With LAK ΔSCF on r2SCAN geometries, we obtain for a Ga atom (with a share of the trapped electrons; neighbours O at 1.89, 1.98 and 2.02 Å; nearest metal Ga at 2.52 Å; 1.69 Å from the defect) at an O vacancy (charge 0; the missing O was bonded to 3 Ga; nearest metals Ga at 1.4 Å, Ga at 1.7 Å, Ga at 2.3 Å, Ga at 3.3 Å and Ga at 3.4 Å) in amorphous Ga₂O₃ (a-Ga₂O₃) (remark: not checked against measurements; a learned potential made the glass; includes a lasting rearrangement of the glass) an E_B(Ga 2p) − ⟨E_B(Ga 2p, defect-free film)⟩ of -0.67 eV.